DFT results

PBE0-D3(BJ) predicts that the gas-phase reaction HfF4 + H2O → HfF3(OH) + HF (remark: not checked against measurements; the saddle lies below the separated products; the barrier from the reactants' complex may be much higher) has an activation enthalpy at 298 K (one step, from separated reactants) of 1.1 kJ/mol and an activation entropy at 298 K and 1 bar (one step, from separated reactants) of -129 J/(mol K).

r²SCAN predicts that Ga-Gd co-doped wurtzite AlN with 16.7% Ga and 16.7% Gd on the cation sites (stress-free, one quasi-random Al32Ga8Gd8N48 cell) (remark: not checked against measurements) has a lattice constant a of 3.245 Å and a lattice constant c of 5.150 Å.

optB88-vdW//rev-vdW-DF2 gives SiH2N(CH3)2* → N(CH3)2* + SiH2* on Ru/Si-terminated RuSi(110) with the CsCl structure (remark: the same calculation in rev-vdW-DF2 missed its lab check; the saddle has no imaginary mode on a rigid slab) an activation barrier from the adsorbed reactant of 1.11 eV.

PBEsol gives polar orthorhombic (Pca21) HfO2 with Gd on 6.25% of the cation sites and F on 3.12% of the anion sites (stress-free, one quasi-random Hf30Gd2O62F2 cell) (remark: not checked against measurements) a Hill bulk modulus of 213 GPa and a Hill shear modulus of 106 GPa.

r²SCAN ΔSCF on r²SCAN+rVV10 geometries gives a surface O atom (bonded to 2 Ti and 4 Sr; 2.0 Å below the surface's top heavy atom; one of 16 alike) of bare tetragonal SrTiO3(001), SrO-ended (remark: its lab check passed, but had no case like this; the real surface's full reconstruction is left out) a core-level O 1s binding energy (from the vacuum level, calibrated to one measured line) of 532.16 eV, a core-level O 1s binding-energy shift (relative to the substrate's own line) of 0.71 eV, an initial-state part of the O 1s shift (relative to the substrate's own line) of 0.50 eV and a final-state (screening) part of the O 1s shift (relative to the substrate's own line) of 0.21 eV.

r²SCAN predicts that a nearest-neighbor V_Ga–B_Ga pair in wurtzite GaN (No. 186) (charge -3) (remark: such values missed their lab check, which had only other elements) has an initial-state Ga 2p binding-energy shift from the perfect crystal (mean over 2 atoms 2.6 Å from the defect's centre, the lower in value of 2 sorts there) of -1.34 eV, an initial-state Ga 2p binding-energy shift from the perfect crystal (mean over 2 atoms 2.6 Å from the defect's centre, the higher in value of 2 sorts there) of -1.20 eV, an initial-state Ga 2p binding-energy shift from the perfect crystal (mean over 2 atoms 3.5 Å from the defect's centre, the lower in value of 2 sorts there) of -1.40 eV, an initial-state Ga 2p binding-energy shift from the perfect crystal (one atom 3.5 Å from the defect's centre, the higher in value of 2 sorts there) of -0.83 eV, an initial-state Ga 2p binding-energy shift from the perfect crystal (mean over 3 atoms 4.1 Å from the defect's centre) of -0.75 eV and an initial-state Ga 2p binding-energy shift from the perfect crystal (mean over 2 atoms 4.2 Å from the defect's centre) of -1.35 eV.

r²SCAN+rVV10 gives the band of the O-H stretch of OH bonded to three La (8 modes per cell) on hydroxylated (0001) face of La2O3 in the hexagonal phase with an areal density of 10.0 OH per nm² (1.2 nm² cell) (remark: one of several forms of this termination) a mean length of the stretching bonds of 0.962 Å and a Cartesian force constant between the bond's two atoms (along the bond) of 49.8 eV/Å².

r²SCAN predicts that a Cu_i center in baddeleyite-type HfO2 (net spin 1 μB at charge +2 and 0 μB at charge +1) has a mass-weighted displacement ΔQ between the charge states (+2/+1) of 9.18 amu^½ Å and a largest displacement of an atom between the charge states (+2/+1) of 1.02 Å.